{"compound": "amorphous indium gallium oxide with an atomic In:Ga ratio of 1:2", "system": "O atom (neighbours Ga at 1.86 Å (which has 4 O), Ga at 1.95 Å (5 O), In at 2.13 Å (6 O)), no defects, quench #3, broadening = 1 eV, energy calibrated to expt. ZnO peak", "method": "LAK with a full core hole on r²SCAN geometries", "remark": "such values missed their lab check; a learned potential made the glass", "location of the 5th of 5 maxima in the O K-edge absorption cross-section [eV]": 546.5}
{"compound": "reduced-density amorphous InGaZnO₄ (ρ = 4.75 g cm⁻³)", "system": "O atom (neighbours Zn at 2.01 Å (which has 4 O), Ga at 2.02 Å (3 O), In at 2.21 Å (5 O), In at 2.21 Å (4 O); 2.51 Å from the defect) at an O vacancy (charge 0; the missing O was bonded to 2 In and 1 Ga; nearest metals Ga at 1.4 Å, In at 1.7 Å, In at 2.3 Å, Ga at 3.3 Å and Zn at 3.8 Å), broadening of 1 eV, energy axis shifted so the ZnO peak matches experiment", "method": "r²SCAN with a full core hole", "remark": "such values missed their lab check; a learned potential made the glass", "location of the 5th of 5 maxima in the O K-edge absorption cross-section [eV]": 544.0}
{"compound": "amorphous In2O3", "system": "O atom (neighbours In at 2.01 Å (which has 5 O), In at 2.08 Å (5 O), In at 2.09 Å (5 O); 2.44 Å from the defect) at an O vacancy (charge +2; the missing O was bonded to 3 In; nearest metals In at 2.1 Å, In at 2.2 Å, In at 2.4 Å, In at 2.8 Å and In at 3.3 Å), 1 eV broadening, energy scale calibrated to ZnO's measured peak", "method": "r²SCAN with half a core hole", "remark": "such values missed their lab check; a learned potential made the glass", "location of the 5th of 5 maxima in the O K-edge absorption cross-section [eV]": 545.3}
{"compound": "amorphous indium zinc oxide with an atomic In:Zn ratio of 5:1", "system": "O atom (neighbours In at 2.10 Å (which has 5 O), In at 2.14 Å (5 O), In at 2.19 Å (5 O); 3.18 Å from the defect) at an O vacancy (charge +2; the missing O was bonded to 3 In; nearest metals In at 2.3 Å, In at 2.5 Å, In at 3.2 Å, In at 3.6 Å and In at 3.7 Å), broadening of 1 eV, energy axis shifted so the ZnO peak matches experiment", "method": "r²SCAN with a full core hole", "remark": "such values missed their lab check; a learned potential made the glass; includes a lasting rearrangement of the glass", "location of the 5th of 5 maxima in the O K-edge absorption cross-section [eV]": 545.6}
{"compound": "In-Ga-Zn oxide (amorphous, 3:1:1 metal atomic ratio)", "system": "O atom (of a hydroxyl; neighbours In at 2.17 Å (which has 5 O), In at 2.37 Å (6 O), In at 2.55 Å (6 O); H at 0.993 Å; 0.99 Å from the defect) at interstitial H (charge +1; as a hydroxyl; nearest metals In at 2.4 Å, Zn at 2.6 Å, In at 2.6 Å, In at 2.9 Å and Ga at 3.0 Å), broadening of 1 eV, energy axis shifted so the ZnO peak matches experiment", "method": "r²SCAN with half a core hole", "remark": "such values missed their lab check; a learned potential made the glass", "location of the 5th of 5 maxima in the O K-edge absorption cross-section [eV]": 545.4}
{"compound": "amorphous indium gallium oxide with an atomic In:Ga ratio of 3:1", "system": "O atom (neighbours Ga at 1.81 Å (which has 4 O), In at 2.09 Å (6 O), In at 2.13 Å (5 O)), no defects, quench #6, broadening = 1 eV, energy calibrated to expt. ZnO peak", "method": "r²SCAN with half a core hole", "remark": "such values missed their lab check; a learned potential made the glass", "location of the 5th of 5 maxima in the O K-edge absorption cross-section [eV]": 547.0}
{"compound": "In-Ga-Zn oxide (amorphous, 4:1:1 metal atomic ratio)", "system": "O atom (neighbours Ga at 1.90 Å (which has 5 O), Zn at 2.05 Å (4 O), Zn at 2.06 Å (4 O), In at 2.16 Å (7 O)), no defects, quench #6, broadening = 1 eV, energy calibrated to expt. ZnO peak", "method": "LAK with a full core hole on r²SCAN geometries", "remark": "such values missed their lab check; a learned potential made the glass", "location of the 5th of 5 maxima in the O K-edge absorption cross-section [eV]": 544.7}
{"compound": "amorphous In-Ga oxide (In:Ga = 2:1)", "system": "O atom (neighbours Ga at 1.86 Å (which has 4 O), In at 2.16 Å (6 O), In at 2.16 Å (6 O)), defect-free, quenched sample 1, rearranged to a lower form, 1 eV broadening, energy scale calibrated to ZnO's measured peak", "method": "r²SCAN with half a core hole", "remark": "such values missed their lab check; a learned potential made the glass", "location of the 5th of 5 maxima in the O K-edge absorption cross-section [eV]": 546.0}